First-principles data

## SnGe2 (I41/amd), (001) surface, 18.0 Å film, hydrogen-capped
HSE06 results
remark: doubtful: it includes the strain energy of another functional's geometry
surface energy γ relative to the bulk crystal and gas-phase H2: 0.459 J/m^2

## SnGe4C (I-4m2), (100) surface, 5.7 Å film, hydrogen-capped
PET-OMAD-S (machine-learned potential) results
surface energy γ relative to the bulk crystal and gas-phase H2: -0.085 J/m^2

## Si (silicon) (C2/m), (001) facet, 12.5 Å film with H-terminated surfaces
r2SCAN+rVV10 results
surface energy γ relative to the bulk crystal and gas-phase H2: 0.212 J/m^2

## diamond cubic tin (311) surface, 9.9 Å film with H-terminated surfaces
HSE06 results
remark: doubtful: it includes the strain energy of another functional's geometry
surface energy γ relative to the bulk crystal and gas-phase H2: 0.555 J/m^2

## SnGe3 (001) surface (Cmcm), 4.2 Å film with H-terminated surfaces
MACE-MPA-0 (machine-learned potential) results
surface energy γ relative to the bulk crystal and gas-phase H2: 0.299 J/m^2

## GeSi5 (010) surface (Pmn21), 11.6 Å film with H-terminated surfaces
MS0 results
remark: doubtful: it includes the strain energy of another functional's geometry
surface energy γ relative to the bulk crystal and gas-phase H2: 0.010 J/m^2

## Si3Ge2Sn (010) surface (Cm), 8.0 Å film with H-terminated surfaces
vdW-DF2 results
remark: doubtful: it includes the strain energy of another functional's geometry
surface energy γ relative to the bulk crystal and gas-phase H2: 0.234 J/m^2

## SiSn (100) surface (Pmna), 8.3 Å film with H-terminated surfaces
r2SCAN+rVV10 results
surface energy γ relative to the bulk crystal and gas-phase H2: 0.275 J/m^2

## SnGe (10-10) surface (P63/mmc), 11.2 Å film with H-terminated surfaces
r2SCAN+SOC results
remark: doubtful: it includes the strain energy of another functional's geometry
surface energy γ relative to the bulk crystal and gas-phase H2: 0.374 J/m^2

## GeSi3 (001) surface (Pmmn), 10.9 Å film with H-terminated surfaces
PBEsol results
remark: doubtful: the cell's symmetry or starting geometry may have kept it from a lower structure
surface energy γ relative to the bulk crystal and gas-phase H2: 0.556 J/m^2

## Ge3Si (I-42d), (110) surface, 11.9 Å film, hydrogen-capped
PBEsol results
surface energy γ relative to the bulk crystal and gas-phase H2: 0.314 J/m^2

## Sn2GeSi (10-10) surface (P-3m1), 14.6 Å film with H-terminated surfaces
MACE-MPA-0 (machine-learned potential) results
surface energy γ relative to the bulk crystal and gas-phase H2: 0.071 J/m^2